Cd2Al8As7PS2 [Pm] was studied in r2SCAN0 (remark: doubtful: it includes the strain energy of another functional's geometry), where its energy of mixing ΔE_mix (reference states: CdAl4P4S and CdAl4As4S, both in space group R3m) equals 1.290 meV/atom.